DFT results

Compound	Space group	Case	Functional	Remark	Result
Cd$_{x}$Ti$_{1-x}$S (x = 0.875)	P6$_{3}$mc	random solid solution	r2SCAN+rVV10	-	average Cd–S nearest-neighbor distance 2.54 angstrom; average Ti–S nearest-neighbor distance 2.46 angstrom
V0.5Hf0.5B2	P6/mmm	random alloy	DFT-r2SCAN	-	average V–B nearest-neighbor distance 2.39 angstrom; average Hf–B nearest-neighbor distance 2.44 angstrom
MgV0.75Al1.25O4	I41/amd	random alloy	r2SCAN+U	-	average V–O nearest-neighbor distance 2.02 angstrom; average Al–O nearest-neighbor distance 1.92 angstrom
BP$_{1-x}$As$_{x}$ (x = 0.631)	F$\bar{4}$3m	random solid solution	DFT-r2SCAN	-	average B–P nearest-neighbor distance 1.98 angstrom; average B–As nearest-neighbor distance 2.06 angstrom
BaSi0.75Ge0.25O3	P212121	random alloy	DFT-r2SCAN	-	average Si–O nearest-neighbor distance 1.64 angstrom; average Ge–O nearest-neighbor distance 1.76 angstrom
Sr$_{x}$Ca$_{1-x}$Ta$_{2}$O$_{6}$ (x = 0.333)	Pnma	random solid solution	DFT-r2SCAN	-	average Sr–O nearest-neighbor distance 2.56 angstrom; average Ca–O nearest-neighbor distance 2.50 angstrom
Ca$_{2}$Ge$_{0.875}$Si$_{0.125}$O$_{4}$	Pnma	random solid solution	DFT-r2SCAN	-	average Ge–O nearest-neighbor distance 1.77 angstrom; average Si–O nearest-neighbor distance 1.65 angstrom
MgSe$_{1-x}$S$_{x}$ (x = 0.244)	F$\bar{4}$3m	random solid solution	r2SCAN+rVV10	-	average Mg–Se nearest-neighbor distance 2.56 angstrom; average Mg–S nearest-neighbor distance 2.47 angstrom
Fe0.75Zn0.25Ta2O6	P42/mnm	random alloy	r2SCAN+U	-	average Fe–O nearest-neighbor distance 2.14 angstrom; average Zn–O nearest-neighbor distance 2.12 angstrom
Al0.933Co0.067P	F-43m	random alloy	DFT-r2SCAN	Its Co was calculated without spin, though such an ion may have a moment. In our three tests the state with spin was the lower, so these values may be a wrong state's	average Al–P nearest-neighbor distance 2.37 angstrom; average Co–P nearest-neighbor distance 2.20 angstrom
Sr$_{x}$Ca$_{1-x}$V$_{3}$O$_{7}$ (x = 0.75)	Pnma	random solid solution	r2SCAN+U	-	average Sr–O nearest-neighbor distance 2.56 angstrom; average Ca–O nearest-neighbor distance 2.46 angstrom
CrNbB$_{3}$	Cmcm	random solid solution	DFT-r2SCAN	-	average Cr–B nearest-neighbor distance 2.34 angstrom; average Nb–B nearest-neighbor distance 2.39 angstrom